CuKPtS3 (#162) by r2SCAN → crystal density 5.17 g/cm³, formation energy ΔEcp relative to the most competing phases 6 meV/atom, energy of cohesion 3.91 eV atom⁻¹